| formula | case | method | remark | s-orbital spin population in the atom's PAW sphere [electrons] | n_p↑ − n_p↓ within the atomic PAW sphere [electrons] | on-site d spin population (PAW sphere) [electrons] |
|---|---|---|---|---|---|---|
| amorphous InGaZnO4 cooled from the melt at 3 K/ps | Zn atom (neighbours O at 1.86, 1.87 and 2.05 Å; nearest metal Ga at 2.89 Å; 2.34 Å from the defect) at an O vacancy (charge +1; the missing O was bonded to 1 In, 1 Ga and 2 Zn; nearest metals In at 1.7 Å, Ga at 2.0 Å, Zn at 2.3 Å, Zn at 2.6 Å and Ga at 3.5 Å) | LAK on r2SCAN geometries | a learned potential made the glass; this form is never the stable one in HSE06 | -0.001 | 0.002 | 0.006 |